DFT results

Calculations on a neutral O interstitial in Zr5CSb3 (P63/mcm) (36-atom cell, from the pure elements) with DFT (LDA) (remark: doubtful: it includes the strain energy of another functional's geometry) yield a formation energy of -3.05 eV.

Calculations on a neutral vacant O site (VO) (site 3 of 7) in Al2GeO7Si (Cc, no. 9) (44-atom cell, chemical potentials of the pure elements) with DFT (r2SCAN) yield a formation energy of 6.75 eV.

Calculations on a neutral O interstitial defect (O_i) in SbP (antimony phosphide) (P-1, no. 2) (36-atom simulation cell, Sb-rich chemical potentials) with SOGGA (remark: doubtful: it includes the strain energy of another functional's geometry) yield a formation energy of -1.62 eV.

Calculations on a neutral Pd vacancy (4-fold site) in La2Pd3ZnGe4 (P-4m2) (30-atom cell, from the pure elements) with hybrid DFT (HSE06) (remark: doubtful: it includes the strain energy of another functional's geometry) yield a formation energy of 2.33 eV.

Calculations on a neutral vacant Cu site (VCu) in CuRh2 (P-3m1, no. 164) (27-atom simulation cell, Rh-rich chemical potentials) with MACE-MPA-0 (machine-learned potential) yield a formation energy of 1.68 eV.

With DFT (r2SCAN), we obtain for a neutral vacant Na site (VNa) (11-fold site) in As2BaNa4 (R-3m, no. 166) (28-atom cell, chemical potentials of the pure elements) a formation energy of 1.15 eV.

Calculations on a neutral vacant Sr site (VSr) in Sr2CuO2Cl2 (strontium copper oxychloride) (I4/mmm, no. 139) (35-atom cell, chemical potentials of the pure elements) with AM05 (remark: doubtful: it includes the strain energy of another functional's geometry) yield a formation energy of 6.78 eV.

With r2SCAN+SOC, we obtain for a neutral vacant Mo site (VMo) in ordered W0.5Mo0.5Rh (Pmm2, no. 25) (32-atom cell, chemical potentials of the pure elements) (remark: doubtful: it includes the strain energy of another functional's geometry) a formation energy of 2.69 eV.

Calculations on a neutral Ag vacancy (site 3 of 3) in Mg6Ag5Sn (C2/m) (24-atom cell, from the pure elements) with AM05 (remark: doubtful: it includes the strain energy of another functional's geometry) yield a formation energy of 0.74 eV.

Calculations on a neutral Au antisite on the Sb site (AuSb) (next to 2 Co) in AuCo3Sb12 (R-3, no. 148) (32-atom cell, chemical potentials of the pure elements) with DFT (PBEsol) yield a formation energy of 0.84 eV.

With PET-OMat-S (machine-learned potential), we obtain for a neutral vacant Sc site (VSc) (next to 3 Ga and 4 Si) in Ga3Sc4Si (Pmm2, no. 25) (32-atom cell, chemical potentials of the pure elements) a formation energy of 3.22 eV.

Calculations on a neutral Ti antisite on the Hf site (TiHf) in ordered Hf0.5Ti0.5Se2 (Imma, no. 74) (24-atom cell, chemical potentials of the pure elements) with hybrid DFT (HSE06) (remark: doubtful: it includes the strain energy of another functional's geometry) yield a formation energy of 0.86 eV.

With MACE-MPA-0 (machine-learned potential), we obtain for a neutral N interstitial defect (N_i) in Ba2MgO6Sb (Fm-3m, no. 225) (30-atom cell, chemical potentials of the pure elements) a formation energy of 1.07 eV.

Calculations on a neutral W-on-Mo antisite in W3Mo (P4/mmm) (32-atom cell, W-rich) with DFT (r2SCAN) yield a formation energy of 0.00 eV.

Calculations on a neutral Ru antisite on the Pt site (RuPt) in CaPtRuSi2 (I-4m2, no. 119) (25-atom cell, chemical potentials of the pure elements) with MACE-MPA-0 (machine-learned potential) yield a formation energy of 0.64 eV.

Calculations on a neutral vacant Sn site (VSn) (site 1 of 3) in Ca2Pt3RhSn4 (P-4m2, no. 115) (30-atom cell, chemical potentials of the pure elements) with rev-vdW-DF2 (remark: doubtful: it includes the strain energy of another functional's geometry) yield a formation energy of 1.14 eV.

Calculations on a neutral P-on-Rh antisite (site 2 of 2) in LaRh2P2 (P3221) (30-atom cell, from the pure elements) with r2SCAN+SOC (remark: doubtful: it includes the strain energy of another functional's geometry) yield a formation energy of 2.56 eV.

With r2SCAN+rVV10, we obtain for a neutral vacant Zn site (VZn) in CrO5PZn (P-1, no. 2) (32-atom cell, chemical potentials of the pure elements) (remark: doubtful: it includes the strain energy of another functional's geometry) a formation energy of 3.39 eV.

With hybrid DFT (HSE06), we obtain for a neutral vacant Cu site (VCu) in ordered Hf0.5Ti0.5NiCuGa (P-4m2, no. 115) (32-atom cell, chemical potentials of the pure elements) (remark: doubtful: it includes the strain energy of another functional's geometry) a formation energy of 0.17 eV.

Calculations on a neutral Mn antisite on the Sc site (MnSc) in MnNi2Sc2 (C2/m, no. 12) (30-atom cell, chemical potentials of the pure elements) with DFT (PBEsol) yield a formation energy of 1.46 eV.

With DFT (LDA), we obtain for a neutral vacant Sb site (VSb) (site 1 of 3) in ordered InP0.2As0.2Sb0.6 (Imm2, no. 44) (30-atom cell, chemical potentials of the pure elements) (remark: doubtful: it includes the strain energy of another functional's geometry) a formation energy of 2.55 eV.

Calculations on a neutral Al interstitial in LaAl2Si2 (P-3m1) (45-atom cell, from the pure elements) with PET-OMat-S (machine-learned potential) yield a formation energy of 0.59 eV.

With hybrid DFT (HSE06), we obtain for a neutral Eu vacancy in EuRhSi3 (I4mm) (25-atom cell, from the pure elements) (remark: doubtful: it includes the strain energy of another functional's geometry) a formation energy of 4.09 eV.

With DFT (PBEsol), we obtain for a neutral vacant Pd site (VPd) (site 2 of 3) in ordered LaPd2As1.5P0.5 (P-4m2, no. 115) (40-atom cell, chemical potentials of the pure elements) a formation energy of 1.25 eV.

Calculations on a neutral Na antisite on the Li site (NaLi) in Li2NaSb (Fm-3m, no. 225) (32-atom cell, chemical potentials of the pure elements) with PBEsol+D3(BJ) (remark: doubtful: it includes the strain energy of another functional's geometry) yield a formation energy of 0.41 eV.

Calculations on a neutral vacant Rb site (VRb) in AgCl7Rb2 (C2/m, no. 12) (40-atom cell, chemical potentials of the pure elements) with DFT (r2SCAN) yield a formation energy of 5.77 eV.

Calculations on a neutral Au interstitial in Au4In7Bi (P-43m) (24-atom cell, from the pure elements) with DFT (r2SCAN) yield a formation energy of 0.98 eV.

With DFT (PBEsol), we obtain for a neutral In antisite on the Ru site (InRu) (next to 4 In, 6 Ru and 4 Zr) in InRu3Zr2 (P4/mmm, no. 123) (24-atom cell, chemical potentials of the pure elements) (remark: doubtful) a formation energy of 1.35 eV.

With PET-OMat-S (machine-learned potential), we obtain for a neutral Ir antisite on the Cr site (IrCr) in CrIrTi2 (P4/mmm, no. 123) (32-atom cell, chemical potentials of the pure elements) a formation energy of -1.96 eV.

With DFT (PBEsol), we obtain for a neutral Ti antisite on the Al site (TiAl) in Al2NTi6 (P-3m1, no. 164) (27-atom cell, chemical potentials of the pure elements) a formation energy of 1.37 eV.

With WC, we obtain for a neutral vacant Ba site (VBa) in Ba2LaO6Zr (C2/m, no. 12) (30-atom cell, chemical potentials of the pure elements) (remark: doubtful: it includes the strain energy of another functional's geometry) a formation energy of 7.37 eV.

Calculations on a neutral Ta antisite on the Pt site (TaPt) in PtTa (P4/nmm, no. 129) (32-atom simulation cell, Pt-rich chemical potentials) with DFT (PBEsol) yield a formation energy of 3.37 eV.